Simulation summary

* PrIr4B4 [P42/n]: r²SCAN shear modulus of elasticity 89.3 GPa, E-modulus 239 GPa, Poisson's ratio (μ) 0.34, density ρ 13.5 g/cm^3, K 244 GPa, A^U 0.23
* orthorhombic Y$_7$Pt$_2$S$_2$ [Imm2, #44]: r²SCAN ε″ (interband, 0.5 eV) 39, ε″ (interband, 0.75 eV) 30, ε″ (interband, 1 eV) 24, ε″ (interband, 1.25 eV) 21, ε″ (interband, 1.5 eV) 18, ε″ (interband, 2 eV) 13
* Y2RuRhGe2 [Pmc21]: r²SCAN Y 4d contribution to N(E$_F$) in states per eV per Y atom 0.48, Ru 4d contribution to N(E$_F$) in states per eV per Ru atom 0.57, Rh 4d contribution to N(E$_F$) in states per eV per Rh atom 0.34, Ge 4s contribution to N(E$_F$) in states per eV per Ge atom 0.029, Ge 4p contribution to N(E$_F$) in states per eV per Ge atom 0.33
* monoclinic Gd$_4$Al$_4$O$_{11}$ [Pm, #6]: r²SCAN shear modulus of elasticity 113 GPa, E-modulus 280 GPa, Poisson's ratio (μ) 0.24, density ρ 7.36 g/cm^3, K 180 GPa, A^U 0.19